Calculated properties

| Compound | Symmetry | Case | Functional | Result | experiment |
|---|---|---|---|---|---|
| monoclinic Ag1 Cs1 Te3 | C2/c, No. 15 | - | r2SCAN+rVV10 | magnetic moment 0.00 Bohr magnetons per atom | - |
| orthorhombic CaTa₂O₆ | - | - | r²SCAN | magnetic moment 0.00 Bohr magnetons per atom | - |
| monoclinic Bi1 K1 O2 | C2/c, No. 15 | - | HSE06 with independent particles | HSE06 high-frequency dielectric constant in the independent-particle approximation 3.88; absorption coefficient α at λ = 248 nm from the HSE06 band structure 31.30 per μm | - |
| tetragonal Ca1 O9 Ti4 | P4/n, No. 85 | - | r²SCAN | κ_lat along the a axis at 300 K from the phonon Boltzmann equation in r2SCAN 6.16 W/mK; lattice contribution to the thermal conductivity along b at 300 K (Boltzmann transport, r2SCAN meta-GGA) 6.16 W/mK; lattice contribution to the c-axis thermal conductivity at 300 K from Boltzmann transport theory at the r2SCAN level 4.08 W/mK; Λ at κ_cum/κL = 0.5 (r2SCAN phonon BTE, 300 K) 22.4 nm; lattice contribution to the thermal conductivity at 300 K (directional average, single isotope per element, r2SCAN + BTE) 5.52 W/mK; proportion of heat-carrying phonon scattering due to four-phonon interactions in an r2SCAN BTE calculation at 300 K 4.8 % | - |
| La2Pt2O7 | Fd-3m | temperature: 300 | r²SCAN | lattice contribution to the c-axis thermal conductivity at 300 K from Boltzmann transport theory at the r2SCAN level 12.40 W/mK | - |
| geikielite (MgTiO3) | R-3 | - | Meep, on r2SCAN with the gap of HSE06 | metalens zone efficiency at 532 nm 31.3 % | - |
| monoclinic Br6 Cu1 Er1 Li2 | C2, No. 5 | - | r2SCAN+rVV10 | theoretical density 4.72 g/cm3; E_hull (compound itself excluded from the hull) 35 meV per atom | - |
| orthorhombic Bi2 Ca3 O1 | Cmcm, No. 63 | - | r²SCAN | ΔHf -1.68 eV per atom | - |
| HfMoO4 | Cmmm | - | r²SCAN | mean atomic volume 12.0 Å3/atom | - |
| hexagonal Al1 B8 Hf3 | P6/mmm, No. 191 | - | r²SCAN | r2SCAN resistivity of a square wire of width 8 nm at 300 K 29.6 μΩ cm | - |
| tetragonal Dy1 K1 Se4 | P4/nbm, No. 125 | (001) face | r2SCAN+rVV10 | surface energy per unit area 0.47 J m-2 | - |
| CaF2-type NiSi₂ | - | - | r²SCAN | fraction of the positive contribution to thermal expansion canceled by modes with negative Grüneisen parameters at 300 K (r2SCAN) 0.00 %; r2SCAN full-QHA average linear CTE at 300 K 10.3 10⁻⁶/K | linear thermal expansion coefficient 12.06 10⁻⁶/K |
| LaPO4 | P21/c | - | DD-r2SCANH with spin-orbit coupling | DD-r²SCANH direct–fundamental gap difference Eg,dir − Eg 0.12 eV | - |
| tetragonal Ir1 La1 Zr1 | P4/nmm, No. 129 | - | PBEsol | mean atomic volume 24.1 Å3/atom | - |
| trigonal S1 Te1 Zr1 | P3̄m1, No. 164 | - | rev-vdW-DF2 | mean atomic volume 25.8 Å3/atom | - |
| Ta2Si | Pnma | (210) surface | r²SCAN | work function φ 4.50 eV | - |
| trigonal C1 N2 O2 Y2 | P3̄m1, No. 164 | - | r²SCAN | strongest IR peak position 2135 1/cm; band strength A of the most intense infrared absorption 3475 km/mol per formula unit; volume-normalized sum of all IR mode intensities 78.35 km/mol per Å³; relative contribution of the strongest band to the total infrared intensity 46 %; highest zone-centre vibrational wavenumber excluding the longitudinal-optical (LO) shift 2135 1/cm | - |
| rhombohedral ordered Mg₀.₅Hg₀.₅Te | R3m, No. 160 | - | r²SCAN | theoretical density 5.76 g/cm3; E_hull (compound itself excluded from the hull) 11 meV per atom; cohesive energy of the solid 2.30 eV per atom | - |
| tetragonal Bi1 Sc4 Te3 | I4/mmm, No. 139 | (001) face | r2SCAN+rVV10 | surface energy per unit area 0.52 J m-2 | - |
| orthorhombic Ba1 Ge2 O5 | Cmce, No. 64 | - | HSE06 | computed band gap Eg 3.96 eV | - |
| trigonal C1 N1 Ta4 | P3̄m1, No. 164 | (011̄3) face | r²SCAN | surface energy per unit area 2.51 J m-2 | - |
| orthorhombic Be1 Co1 Hf1 | Pnma, No. 62 | - | r²SCAN | theoretical density 10.51 g/cm3; E_hull (compound itself excluded from the hull) 71 meV per atom; cohesive energy of the solid 5.24 eV per atom; DOS at the Fermi level 0.72 per eV per atom | - |
| orthorhombic O8 Sn3 Ti1 | Cmmm, No. 65 | - | r²SCAN | ΔHf -2.21 eV per atom | - |
| monoclinic Ge1 O5 Sr1 Ti1 | P2₁/c, No. 14 | - | r²SCAN | shear modulus G 48 GPa; Young's modulus (Y) 126 GPa | - |
| rhombohedral Ba2 Hg1 O3 | R3̄m, No. 166 | - | HSE06 | highest Γ-point phonon frequency without LO–TO splitting (HSE06) 664 1/cm; HSE06 Raman efficiency of the most intense line above 50 cm⁻¹ 301.5 10⁻⁹ per cm and steradian; HSE06 Raman efficiency summed over all non-longitudinal modes above 50 cm⁻¹ 598.5 10⁻⁹ per cm and steradian; strongest-peak-to-total Raman area ratio A_peak/A_total (HSE06) 50 % | - |
| C15 TaBe₂ | - | - | r2SCAN-L | μ0M 0.00 T; magnitude of the spin polarisation P at the Fermi energy 0.00 % | - |
| monoclinic Ba1 Ge1 Mg3 N4 | Cm, No. 8 | - | HSE06 | lattice thermal conductivity along the most conductive direction at 300 K from the Boltzmann transport equation with HSE06 10.28 W/mK; ΔκL/κL from natural to isotopically pure composition (HSE06, 300 K) 2.12 % | - |
| monoclinic Bi1 Se2 | C2/m, No. 12 | - | HSE06+D3 | ΔHf -0.35 eV per atom | - |
| tetragonal Ga4 Ge1 S1 Sb2 | I4̄2m, No. 121 | - | r2SCAN+rVV10 | mean atomic volume 25.1 Å3/atom | - |
| tetragonal B2 Be2 Ta1 | I4/mmm, No. 139 | - | the Boltzmann equation for a metal (r2SCAN, scaled by Ziman's formula, with PBEsol's spin-orbit correction) | Ziman resistivity ρe-ph at T = 77 K (r²SCAN plus SOC correction, if any) 1.00 μΩ cm | - |
| rhombohedral N2 Nb2 Zr1 | R3̄m, No. 166 | - | r²SCAN | RMS Fermi velocity vF,rms 5.75 10⁵ m/s; plasma frequency for light polarized along a 5.39 eV; plasma frequency for light polarized along b 5.39 eV; ħω_p,c 5.16 eV | - |
| rhombohedral B3 Mo1 | R3̄m, No. 166 | - | r²SCAN | ΔHf -0.34 eV per atom | - |